First-principles data

crystal, symmetry, method, calculated band gap [eV]
MnCo₇, "Im-3m, #229", DFT-HSE06, 0.00